DFT results

Within PBEsol, P substituting for Se in Tl3VSe4 (I-43m) (12.5% P) is found to have a unit-cell edge length a of 7.576 Å, an avg. dopant–NN distance of 2.251 Å and a relative change in volume per atom of -2.895 %.
Cd₂HgZn₂Se₃S₂ (Cm, #8) was studied in PET-OMAD-S (machine-learned potential), where its V/N equals 24 A^3/atom.
Ga₃AlAs₂P₂ (Cm, #8) was studied in SevenNet-l3i5+D3(BJ) (machine-learned potential), where its E_f equals -0.4 eV/atom.
Within PBE+D3(BJ), the (11-20) AlB2-type magnesium diboride surface (6.2 Å slab) is found to have a density of states within about 0.2 eV of the Fermi energy of 0.308 states/eV per atom.
SnPbSi2Ge4 (Pm) was studied in PET-MAD-S 1.6 (machine-learned potential), where its compression modulus equals 57 GPa.
the (11-20) Al₄P₂AsSb surface (R3m, #160) (6.1 Å slab) was studied in r2SCAN, where its VBM depth below vacuum equals 5.3 eV.
the (001) ordered Hf₀.₅Ti₀.₅O₂ surface (P2/c, #13) (5.1 Å slab) was studied in PBE, where its VBM depth below vacuum equals 6.1 eV.
A neutral S vacancy (VS) in zinc monosulfide (P4₂/mnm, #136) (32-atom simulation cell) was studied in revPBE, where its calculated largest energy gap near the Fermi level equals 2.681 eV and its calculated electronic gap between occupied and empty levels equals 2.681 eV. As measured, ZnS (phase not stated) has a band gap of 3.8 eV (n-type).